Calculated properties

glassy InGaZnO4, O atom (bonded to 2 Ga and 1 Zn; 3.66 Å from the defect) at an O vacancy holding one H (charge -1; as H on metal; the missing O was bonded to 1 In and 2 Zn; nearest metals Zn at 1.9 Å, In at 2.2 Å, Zn at 2.4 Å, Ga at 3.0 Å and Zn at 3.5 Å); r2SCAN (remark: such values missed their lab check; a learned potential made the glass; metals trap two of the electrons, and in HSE06 such forms are almost never as stable as charge +1); ¹⁷O quadrupolar coupling constant C_Q: 6.09 MHz; electric-field-gradient (EFG) asymmetry η: 0.35